Simulation summary

According to r2SCAN+rVV10, one CO molecule in amorphous SiO2 of low density (at one cell's lowest site, centred 3.02 Å from the nearest atom of the undisturbed glass, closest contact C to O 3.00 Å, at rest) (remark: the glass is a bond-switching model) has a largest harmonic wavenumber of the guest species with the host immobilized of 2180 1/cm, a 2nd highest harmonic frequency from the guest-only partial Hessian of 130 1/cm, a 3rd highest harmonic frequency from the guest-only partial Hessian of 100 1/cm, a harmonic vibrational frequency of the guest's 4th highest mode with the glass atoms frozen of 90 1/cm, a harmonic vibrational frequency of the guest's 5th highest mode with the glass atoms frozen of 60 1/cm and a harmonic vibrational frequency of the guest's 6th highest mode with the glass atoms frozen of 50 1/cm.